At the ωB97X-D3(BJ) level, the gas-phase abstraction reaction of MoBr4 with SiCl3 to give MoBr3 and SiBrCl3 shows a Mo Hirshfeld charge (first product) of 0.47 e, a d(Si–Br) of the new bond in the second product of 2.18 Å, a Si-Br Mayer BO (bond formed, product 2) of 1.25 and a q(Si) (Hirshfeld, second product) of 0.32 e.